First-principles data

Calculations on a sheet of GeSe (+3% uniaxial strain along a shortest lattice vector, other dimensions held) with GGA-PBEsol yield a conduction band minimum below the vacuum level of 3.64 eV.

Calculations on a two-dimensional structure of SSeSn₂ (+3.2% uniaxial strain in its plane, at right angles to a shortest lattice vector, other dimensions held) with LAK yield a conduction band minimum below the vacuum level of 3.09 eV.

With HSE06@PBE, we obtain for a two-dimensional structure of PtSSe (+4.8% biaxial strain in its plane) (remark: doubtful) a conduction band minimum below the vacuum level of 4.64 eV.

Calculations on a two-dimensional structure of cobalt dibromide (CoBr₂) (+3% biaxial strain in its plane) with MS2 yield a conduction band minimum below the vacuum level of 5.09 eV.

Calculations on a two-dimensional structure of BrINi with PBE+U (remark: doubtful) yield a conduction band minimum below the vacuum level of 3.65 eV.

With vdW-DF2, we obtain for a two-dimensional structure of MnSb₂Se₂Te₂ a conduction band minimum below the vacuum level of 5.06 eV.

With r²SCAN, we obtain for a two-dimensional structure of Ga₂SSe (+2% biaxial strain in its plane) a conduction band minimum below the vacuum level of 4.11 eV.

Calculations on a sheet of Bi2Sb2Te3Se3 (+0.8% biaxial strain in its plane) with GGA-PBE yield a conduction band minimum below the vacuum level of 4.95 eV.

Calculations on a two-dimensional structure of SeTeW with WC (remark: doubtful) yield a conduction band minimum below the vacuum level of 3.85 eV.

Calculations on a sheet of HgPSe2S with GGA-PBE yield a conduction band minimum below the vacuum level of 4.32 eV.

Calculations on a two-dimensional structure of As₂BiSbSe₃Te₃ with DFT-LDA (remark: doubtful) yield a conduction band minimum below the vacuum level of 4.93 eV.

With GGA-PBEsol, we obtain for a two-dimensional structure of gallium(II) telluride (GaTe) a conduction band minimum below the vacuum level of 3.82 eV.

Calculations on a two-dimensional structure of molybdenum(IV) selenide (MoSe₂) (-1% biaxial strain in its plane) with GGA-PBEsol yield a conduction band minimum below the vacuum level of 3.75 eV.

Calculations on a sheet of SnPtSe4 with HSE03 yield a conduction band minimum below the vacuum level of 4.59 eV.

With WC, we obtain for a two-dimensional structure of stannous oxide (SnO) (-1.2% biaxial strain in its plane) a conduction band minimum below the vacuum level of 2.37 eV.

Calculations on a two-dimensional structure of Cl₂InTe₂Y with HSE06@PBE (remark: doubtful) yield a conduction band minimum below the vacuum level of 3.51 eV.